{"compound": "SnFeRuZr", "space_group": "F-43m", "system": "+2.4% strain applied along the [110] axis", "method": "GGA-PBEsol", "remark": "without LO-TO splitting", "highest zone-center phonon [cm-1]": 225}
{"compound": "ordered IrIn₀.₂Al₀.₈", "space_group": "P4/mmm", "method": "r²SCAN", "resistivity from phonons at 300 K (in the basal plane) [μΩ cm]": 6.295, "resistivity from phonons at 300 K (along c) [μΩ cm]": 9.160, "electron-phonon coupling constant λ": 0.162, "electrons' mean free path at 300 K [nm]": 36.88}
{"compound": "Cd3Zn2S4Te", "space_group": "R3m", "method": "TM", "calculated band gap [eV]": 0.42}
{"compound": "Y3InN", "space_group": "Pm-3m", "method": "AM05", "density of states within about 0.2 eV of the Fermi level [states/eV per atom]": 0.379, "shear modulus (Hill average) [GPa]": 68.92, "Young's modulus (Hill average) [GPa]": 165.2, "elastic constant C11 [GPa]": 188.4, "elastic constant C12 [GPa]": 42.65, "elastic constant C44 [GPa]": 66.41}
{"compound": "CaCu2Sn2", "space_group": "C2/m", "system": "-1.5% uniaxial strain along [001]", "method": "r²SCAN+D3(BJ)", "volume [Å³/atom]": 20.6}
{"compound": "GaCa₃O", "space_group": "Pm-3m", "system": "+1.6% (001) biaxial strain, out-of-plane dimension fixed", "method": "HSE", "calculated band gap [eV]": 0.00}
{"compound": "VZrP", "space_group": "P-62m", "method": "GGA-PBEsol", "remark": "without LO-TO splitting", "highest zone-center phonon [cm-1]": 415}
{"compound": "ZnLaSi", "space_group": "I4₁md", "method": "DFT-LDA", "formation energy [eV/atom]": -0.64}
{"compound": "W₅Y", "space_group": "P2/m", "method": "PET-MAD-S 1.6 (machine-learned potential)", "highest zone-centre vibration of the computed cell [cm⁻¹]": 259.9}
{"compound": "Ag2Cu2TiTe4", "space_group": "I-42m", "method": "HSE", "lattice constant a [Å]": 6.115, "lattice constant c [Å]": 13.05, "density [g/cm³]": 6.134, "mean distance to the nearest neighbour [Å]": 2.642, "shortest distance from Ti to its first shell of neighbours [Å]": 2.635, "longest distance from Ti to its first shell of neighbours [Å]": 2.635}
{"compound": "Pt₂Si₂SO₅", "space_group": "Cm", "method": "MACE-MPA-0 (machine-learned potential)", "remark": "doubtful: it includes the strain energy of another functional's geometry", "formation energy [eV/atom]": -1.41}
{"compound": "ordered Mg₀.₅Zn₀.₅O", "space_group": "P6₃mc", "system": "P = 6 GPa", "method": "DSH", "calculated band gap [eV]": 5.02, "measured": "Mg0.5Zn0.5O (alloy): band gap 4.5 eV (film)"}